Task: estimate the r2SCAN+SOC result for holes in YPSe3S (space group P-1).
Answer: max. power factor/τ (T = 300 K) 11 ×10¹⁰ W/(m K² s), max. power factor/τ (T = 600 K) 25 ×10¹⁰ W/(m K² s) and max. power factor/τ (T = 900 K) 35 ×10¹⁰ W/(m K² s)

Q: What does r2SCAN give for Cr4CuMgSe8 (space group F-43m, cubic)?
A: The shortest Cu–Se distance is 2.42 Å, the shortest Mg–Se distance is 2.51 Å and the shortest Cr–Se distance is 2.53 Å.

Task: estimate the r2SCAN+U and HSE06 result for LiTiP2O7 (space group P21).
Answer: highest LO frequency of the IR-active modes 1249 cm-1

Task: estimate the r2SCAN+U result for NiO4Pt (space group Cmmm, orthorhombic) (300 K).
Answer: median free path of the heat carriers 64 nm, median v_g (heat carriers) 3.3 km s⁻¹ and median phonon lifetime (heat-carrying modes) 19 ps

Q: What does r2SCAN+SOC give for hole-type charge carriers in BaPt (space group P63/mmc, hexagonal) (remark: The undoped crystal's own electrons and holes change the coefficient by 10 μV/K or more up to 10²¹ per cm³ at 300 K, up to 10²¹ at 600 K and up to 10²¹ at 900 K, and the second set's often at heavier doping and lower temperature too. Those values, of which some even have their sign reversed, hang on the overlap, and on giving electrons and holes the same relaxation time. HSE06 gives these bands no gap)?
A: The thermoelectric power at 300 K and a carrier density of 1e+18 cm⁻³ is -10 uV/K, the thermoelectric power at 300 K and a carrier density of 1e+19 cm⁻³ is -10 uV/K, the thermoelectric power at 300 K and a carrier density of 1e+20 cm⁻³ is -8 uV/K and the thermoelectric power at 300 K and a carrier density of 1e+21 cm⁻³ is 16 uV/K.

Q: What does r2SCAN+SOC give for electrons in Zn2SnS4 (space group I-42m)?
A: The thermoelectric power at 300 K and a carrier density of 1e+18 cm⁻³ is -332 uV/K, the thermoelectric power at 300 K and a carrier density of 1e+19 cm⁻³ is -152 uV/K and the thermoelectric power at 300 K and a carrier density of 1e+20 cm⁻³ is -44 uV/K.

Q: What does r2SCAN give for CaZrN2 (space group R-3m) (at 300 K)?
A: The median free path of the heat carriers is 21 nm, the median v_g (heat carriers) is 4.2 km s⁻¹ and the median phonon lifetime (heat-carrying modes) is 4.5 ps.

Q: What does r2SCAN+rVV10 give for Al2Cl8Ge (space group C2/m, monoclinic)?
A: The ω_max is 577 cm-1 and the highest LO phonon frequency at Γ is 575 cm-1.

Q: What does HSE06+SOC give for GST-225 (space group Cm, monoclinic)?
A: The undoped Seebeck coefficient along the best-conducting direction at 300 K is -66 uV/K, the undoped Seebeck coefficient along the best-conducting direction at 600 K is -91 uV/K, the undoped Seebeck coefficient along the best-conducting direction at 900 K is -97 uV/K, the Seebeck coefficient α without doping (second most conductive axis, T = 300 K) is 132 uV/K, the Seebeck coefficient α without doping (second most conductive axis, T = 600 K) is 164 uV/K and the Seebeck coefficient α without doping (second most conductive axis, T = 900 K) is 163 uV/K.

In experiments on MgSiO3 (enstatite, Pbca), the Debye temperature is 731 K (from elastic constants, from room-temperature mean sound velocity).
Task: estimate the r2SCAN result for HP-clinoenstatite magnesium metasilicate.
Answer: ω_max 1147 cm-1, highest LO phonon frequency at Γ 1139 cm-1, average phonon frequency 500 cm-1, Θ_D from the first moment of the phonon DOS 960 K, largest phonon band gap 82 cm-1 and zero-point energy 93.0 meV/atom

Task: estimate the r2SCAN result for AsIn4P3 (space group P-43m, cubic).
Answer: Frohlich mass (hole) 0.44 m0 and electron Fröhlich mass 0.062 m0

Task: estimate the PBEsol+SOC result for IrNiTi (space group P63/mmc, hexagonal).
Answer: Drude plasma frequency in the a direction 3.7 eV and plasma frequency ω_p along c 4.2 eV

Task: estimate the r2SCAN result for CLa2N2O4Si (space group P-1, triclinic).
Answer: computed E_g^dir 4.12 eV

Q: What does r2SCAN give for Ag5BiF8 (space group I-4m2, tetragonal)?
A: The average volume per atom is 15 Å³ per atom.

Task: estimate the r2SCAN result for BaC4Mg3O12 (space group R32, rhombohedral) (300 K).
Answer: phonon thermal conductivity in the a direction inside one 100 nm grain 2.4 W/(m·K), lattice thermal conductivity along the b axis within a single 100 nm grain 2.4 W/(m·K) and lattice contribution to the thermal conductivity along c within one grain of size 100 nm 2.1 W/(m·K)

Q: What does r2SCAN give for YSc2N3 (space group Immm) (at 600 K)?
A: The lattice thermal conductivity (k_L) is 5.3 W/(m·K), the lattice thermal conductivity without isotope scattering is 5.3 W/(m·K), the phonon thermal conductivity for a grain size of 100 nm is 4.1 W/(m·K), the lattice contribution to the thermal diffusivity is 1.7 mm²/s, the isochoric volumetric heat capacity is 3.11 MJ/(m³ K) and the heat-capacity-weighted anharmonic phonon linewidth as a percentage of frequency is 5.5.